Compound, Space group, System, Functional, Remark, Result
wurtzite GaN, P63mc, "B on Ga's site next to a vacancy of N, charge +1, atom: Ga with 3 N at 1.95 to 1.96 Å, 1.8 Å from the defect", PBEsol ΔSCF on r2SCAN geometries, "such values missed their lab check, which had only other elements", Ga 2p binding energy shift with respect to the pristine bulk 0.39 eV
low-density non-crystalline InGaZnO4 (mass density 5.53 g/cm³), -, "Ga atom (neighbours O at 1.81, 1.84 and 1.89 Å; H at 1.63 Å; nearest metal Ga at 2.99 Å; 1.63 Å from the defect) at an O vacancy holding one H (charge +1; as H on metal; the missing O was bonded to 1 In, 1 Ga and 1 Zn; nearest metals Ga at 1.7 Å, Zn at 2.0 Å, In at 2.3 Å, Ga at 2.8 Å and Ga at 3.3 Å)", LAK ΔSCF on r2SCAN geometries, "not checked against measurements; a learned potential made the glass; includes a lasting rearrangement of the glass; without the cell's charged background, about 0.2 eV higher per unit of positive charge", Ga 2p core-level binding energy shift relative to the Ga average in the defect-free film 0.87 eV
amorphous gallium-zinc oxide (1:1 Ga:Zn), -, "Ga atom (with a share of the trapped electrons; neighbours O at 1.88, 1.90 and 1.94 Å; nearest metal Ga at 2.41 Å; 4.46 Å from the defect) at interstitial H (charge -1; as a hydroxyl; nearest metals Ga at 2.4 Å, Ga at 2.5 Å, Zn at 2.5 Å, Ga at 2.7 Å and Ga at 2.9 Å)", r2SCAN ΔSCF, "not checked against measurements; a learned potential made the glass; metals trap two of the electrons, and in HSE06 such forms are almost never as stable as charge +1; includes a lasting rearrangement of the glass; without the cell's charged background, about 0.2 eV higher per unit of positive charge", Ga 2p core-level binding energy shift relative to the Ga average in the defect-free film -0.12 eV
monoclinic Ga2O3, -, "C-on-O substitution, charge +4, on the O site with 3 Ga at 1.84 to 1.94 Å, atom: Ga with 4 O at 1.84 to 2.36 Å and 1 Ga at 2.55 Å, 1.1 Å from the defect", HSE06 ΔSCF on r2SCAN geometries, "such values missed their lab check, which had only other elements", ΔEB(Ga 2p) relative to the same site in the perfect lattice 1.79 eV; ΔEB(Ga 2p) relative to the perfect-crystal Ga site average 1.83 eV
amorphous In-Ga-Zn oxide (In:Ga:Zn = 1:2:1), -, "Ga atom (with a share of the trapped electrons; neighbours O at 1.86, 1.87 and 1.91 Å; nearest metal Zn at 2.70 Å; 1.61 Å from the defect) at an O vacancy (charge 0; the missing O was bonded to 2 Ga and 1 Zn; nearest metals Zn at 1.6 Å, Ga at 1.6 Å, Ga at 1.6 Å, Ga at 3.1 Å and Ga at 3.3 Å)", r2SCAN ΔSCF, not checked against measurements; a learned potential made the glass, Ga 2p core-level binding energy shift relative to the Ga average in the defect-free film 0.04 eV
amorphous In-Ga-Zn-O (In:Ga:Zn = 2:2:1), -, nearest metal to an H on metal at interstitial H (charge -1), LAK ΔSCF on r2SCAN geometries, "not checked against measurements; a learned potential made the glass; without the cell's charged background, about 0.2 eV higher per unit of positive charge; some sites include a lasting rearrangement of the glass; most sites probably have a lower form", "Ga 2p binding energy minus its mean value in the defect-free film (averaged over 10 Ga sites) -0.13 eV; Ga 2p XPS binding-energy shift from the element's average in the defect-free film (lowest of 10 sites occupied by Ga) -0.43 eV; Eb(Ga 2p, highest of 10 Ga sites) − Eb(Ga 2p, defect-free film mean) 0.31 eV; Ga 2p XPS binding energy shift from the gallium average of the defect-free film, mean of the 3 sites coordinated to 3 O and 1 H -0.05 eV; Ga 2p XPS binding energy shift from the gallium average of the defect-free film, mean of the 6 sites coordinated to 4 O and 1 H -0.13 eV; Zn 2p binding energy minus its mean value in the defect-free film (averaged over 7 Zn sites) -0.02 eV"
amorphous In-Ga-Zn oxide (In:Ga:Zn = 1:3:2), -, "Ga atom (neighbours O at 1.80, 1.84, 1.85 and 1.88 Å; nearest metal In at 3.01 Å), defect-free, quenched sample 5", r2SCAN ΔSCF, not checked against measurements; a learned potential made the glass, Ga 2p core-level binding energy shift relative to the Ga average in the defect-free film 0.06 eV
amorphous In-Ga-Zn-O (In:Ga:Zn = 3:1:2), -, "Ga atom (with a share of the trapped electrons; neighbours O at 1.88, 1.94 and 2.00 Å; nearest metal Zn at 2.42 Å; 4.23 Å from the defect) at interstitial H (charge -1; as a hydroxyl; nearest metals Zn at 2.4 Å, Zn at 2.4 Å, Zn at 2.5 Å, In at 2.8 Å and In at 2.9 Å)", r2SCAN ΔSCF, "not checked against measurements; a learned potential made the glass; metals trap two of the electrons, and in HSE06 such forms are almost never as stable as charge +1; without the cell's charged background, about 0.2 eV higher per unit of positive charge", Ga 2p core-level binding energy shift relative to the Ga average in the defect-free film -0.50 eV